Calculated properties

As measured, TiAl3 (I4/mmm) has a = 3.85 Å (tI8). DFT-r2SCAN gives D022 TiAl3 (I4/mmm) a unit cell dimension a of 3.821 Å and a unit-cell parameter c of 8.559 Å.